| compound | theory | specific interface energy γi [J m⁻²] |
|---|---|---|
| film of Ni3Sn4 on InGaAs2(001) | r²SCAN | 0.94 |
| Tl on CdS(0001) | r²SCAN | 0.16 |
| film of NiZn on 4H-SiC(0001) | r²SCAN | 1.36 |
| Y5Si3 on Si(001), with segregated Al | r²SCAN | 0.25 |
| film of Mo3Si on Si(111) | r²SCAN | 1.17 |
| film of NiSb2 on SiGe(110) | r²SCAN | 0.41 |
| film of LaRu2 on 4H-SiC(000-1) | r²SCAN | 0.77 |
| film of HfB2 on ZnO(0001) | r²SCAN | -2.57 |
| PtTe on ZnO(10-10) | r²SCAN | 0.96 |
| RuAl on CdSe(0001) | r²SCAN | 0.82 |
| film of Hf2Ga on AlN(000-1) | r²SCAN | 1.53 |
| ErSi on Cd2SeTe(001) | r²SCAN | -1.16 |
| film of Au3Cu on ZnO(000-1) | r²SCAN | 0.98 |
| film of PdCu3 on H-terminated diamond(110) | r²SCAN | 0.61 |
| Rh2Sb on β-Ga2O3(-201) | r²SCAN | 1.65 |
| film of Zr3Ir on AlN(0001) | r²SCAN | 1.13 |
| Pt3Ga on GaSb(110) | r²SCAN | -0.39 |
| film of Er3Si5 on AlGaSb2(001) | r²SCAN | 0.36 |
| film of TiOs on ZnO(0001) | r²SCAN | -0.42 |
| film of ZrGe2 on BP(001) | r²SCAN | 1.00 |
| V5Si3 on InP(110) | r²SCAN | 1.19 |
| film of ZrZn2 on GaN(0001) | r²SCAN | -0.62 |
| NiZn on c-BN(001) | r²SCAN | 4.63 |
| film of ScZn on 6H-SiC(0001) | r²SCAN | 1.52 |